DFT results

O at the asymmetric 52.2° grain boundary (3 -4 0)/(2 -11 10) (Σ75) in fcc Rh, lowest arrangement found, 1.85 solute atoms per nm² by PBEsol (remark: not checked against measurements; the solute changed the boundary's structure) => E_seg relative to the most stable site in bulk Rh, averaged per solute atom (negative if bound) -1.96 eV